First-principles data

At the HSE level, the (100) surface of RhAu4 in I4/m (9.5 Å film) shows a work function of 5.25 eV.

According to HSE, the (100) surface of SrPdAuSi2 in I-4m2 (6.5 Å film) has a work function of 3.87 eV.

At the HSE level, the (10-10) facet of hexagonal ScNi2Sb in P6_3/mmc (7.2 Å thin film) shows a work function of 3.64 eV.

At the GGA-PBEsol level, the (10-10) surface of BaCu2Al in R-3m (12.3 Å film) shows a work function of 3.26 eV.

According to HSE12, the (100) surface of Ti2Ni2CuAl5 in P4/mbm (13.0 Å film) has a work function of 4.44 eV.

According to r²SCAN, the (010) facet of monoclinic CrCo5 in Cm (6.2 Å thin film) (remark: doubtful: the cells may be in different spin or electronic states, so their differences needn't come from the stated change) has a work function of 4.11 eV.

At the GGA-PBEsol level, the (10-11) facet of rhombohedral Fe3GaAl in R-3m (16.7 Å thin film) shows a work function of 4.38 eV.

At the r2SCAN+SOC level, the (001) surface of Pt2Cu in Pnma (8.1 Å film) shows a work function of 5.08 eV.